Computed values

Within PBEsol on rescaled r²SCAN geometries, Ar trapped at a vacancy of Ta in TaN (space group P-6m2) (Ar next to 6 N and 8 Ta) (remark: not checked against measurements; the small cell strains the interstitial, raising its energy; a lower, broken-up form of the interstitial isn't counted) is found to have a binding energy of interstitial argon to the vacancy excluding ZPE (positive for attraction) of 10.10 eV and an Eb(Ar–vacancy) for interstitial Ar (positive = bound, incl. r²SCAN ZPE) of 10.12 eV.
Within r2SCAN, Ar trapped at a vacancy of Ni in Ni2Si (space group Pnma) (the lowest of the inequivalent Ni sites, Ar next to 10 Ni and 6 Si) (remark: not checked against measurements; the whole cell distorts with the interstitial, so it may depend much on the cell's size; the small cell strains the interstitial, raising its energy; includes the vacancy's move to another kind of site) is found to have a binding energy of interstitial argon to the vacancy excluding ZPE (positive for attraction) of 3.09 eV and an interstitial Ar–vacancy binding energy including zero-point energy (positive = attractive) of 3.09 eV.
Within r²SCAN+rVV10 on rescaled r²SCAN geometries, argon trapped by the aluminum vacancy in CoAl intermetallic (space group Pm-3m, No. 221) (Ar next to 8 Co and 6 Al) (remark: not checked against measurements; run without spin, though r2SCAN would give the crystal moments; the small cell strains the interstitial, raising its energy) is found to have a binding energy of interstitial argon to the vacancy excluding ZPE (positive for attraction) of 7.14 eV and an Eb(Ar–vacancy) for interstitial Ar (positive = bound, incl. r²SCAN ZPE) of 7.17 eV.
Within RPBE on rescaled r²SCAN geometries, argon trapped by the aluminum vacancy in ScAl intermetallic (space group Pm-3m, No. 221) (Ar next to 8 Sc and 1 Al) (remark: not checked against measurements) is found to have a binding energy of interstitial argon to the vacancy excluding ZPE (positive for attraction) of 3.22 eV and an Eb(Ar–vacancy) for interstitial Ar (positive = bound, incl. r²SCAN ZPE) of 3.23 eV.
Within RPBE on rescaled r²SCAN geometries, argon trapped by the titanium vacancy in titanium carbide (TiC) (space group Fm-3m, No. 225) (Ar next to 5 Ti and 9 C, host C displaced off the lattice sites) (remark: not checked against measurements; the lowest interstitial has a host atom off its site, which may take a high barrier to reach; the lone vacancy reconstructs, with host C displaced off the lattice sites) is found to have a binding energy of interstitial argon to the vacancy excluding ZPE (positive for attraction) of 3.74 eV and an Eb(Ar–vacancy) for interstitial Ar (positive = bound, incl. r²SCAN ZPE) of 3.75 eV.